Calculated properties

## HgCd₂Te₂Se (Cmc2₁)
r2SCAN+rVV10 results
rms displacement along one axis at 298 K (Hg): 0.196 Å
rms displacement along one axis at 298 K (Cd): 0.163 Å
rms displacement along one axis at 298 K (Te): 0.142 Å
rms displacement along one axis at 298 K (Se): 0.143 Å

## ordered Ba₁.₅Sr₀.₅Ge (Ibam), electron transport
HSE06 with spin–orbit coupling results
highest power factor over relaxation time (300 K): 7.2 ×10¹⁰ W/(m K² s)

## magnesium gallium vanadium oxide MgGa₂V₃O₈ (C2)
r2SCAN meta-GGA results
nearest neighbours (Ga–O): 1.84 Å
nearest neighbours (V–O): 2.01 Å
nearest neighbours (Mg–O): 2.04 Å

## HfNiAu intermetallic (Cmcm)
r2SCAN meta-GGA results
field gradient Vzz (Hf): -1.72 ×10²¹ V/m²
field gradient's asymmetry (Hf): 0.28
quadrupole coupling size (Hf): 140 MHz
highest NQR line (Hf): 29.8 MHz

## barium hafnium oxide Ba₂Hf₇O₁₆ (R-3), neutral hafnium monovacancy, at (0.0, 0.37, 0.88), Wyckoff 18f, μ_Hf at the Hf-rich limit
r2SCAN meta-GGA results
unrelaxed formation energy: 18.54 eV
change of net moment: 2 μB

## PdAg₂Au intermetallic (I4/mmm)
r2SCAN meta-GGA results
field gradient Vzz (Au): 7.75 ×10²¹ V/m²
field gradient's asymmetry (Au): 0.00
quadrupole coupling size (Au): 102 MHz
highest NQR line (Au): 51.2 MHz

## ordered In₀.₂Ga₀.₈Sb (R3m)
r2SCAN+rVV10 results
rms displacement along one axis at 298 K (In): 0.133 Å
rms displacement along one axis at 298 K (Ga): 0.113 Å
rms displacement along one axis at 298 K (Sb): 0.110 Å

## tin arsenide Sn₄As₃ (R-3m)
MS2 results
formation energy: -0.07 eV per atom

## Rb₂ScSi₄O₁₀F (I4/m), for T = 300 K
r2SCAN meta-GGA results
lattice thermal conductivity within one 100 nm grain (a): 1.8 W/(m K)
lattice thermal conductivity within one 100 nm grain (b): 1.8 W/(m K)
lattice thermal conductivity within one 100 nm grain (c): 2.0 W/(m K)

## In₂GeSe (I-42d), iron atom occupying an indium lattice site
HSE06 hybrid DFT results
transition level above valence band (0/-1): 0.43 eV
transition level below conduction band (0/-1): 0.06 eV

## VRhPd2 (Pmmn)
r2SCAN with spin–orbit coupling results
orbital moments (spins along c, Rh): 0.023 μB
orbital moments (spins along a, Rh): 0.030 μB

## barium strontium oxide Ba₃Sr₄O₇ (Immm), strontium self-interstitial
r2SCAN with HSE06 band edges results
remark: further charges may be stable
transition level above valence band (+1/0): 3.85 eV